Simulation summary

TaNbCN (P3m1); MACE-MPA-0 (machine-learned potential); formation energy: -0.63 eV/atom
YLuHf4C3N3 (P2/m); rMS-RPBEl (remark: doubtful: it includes the strain energy of another functional's geometry); formation energy: -1.27 eV/atom
Sc4Zr3TiCo8 (Pm-3m); r2SCAN meta-GGA (remark: doubtful); formation energy: -0.36 eV/atom
Sn3Se2S4 (Cm); rev-vdW-DF2; formation energy: -0.45 eV/atom
Sc4BiTe3 (Cmmm); r2SCAN meta-GGA; formation energy: -1.19 eV/atom
Zr5C4 (R-3m); r2SCAN-L (remark: doubtful: it includes the strain energy of another functional's geometry); formation energy: -0.92 eV/atom
Rb3LaCl6 (C2/m); HSE06 hybrid DFT; formation energy: -2.32 eV/atom
GdCuOSe (P4/nmm); DFT (PBEsol); formation energy: -2.01 eV/atom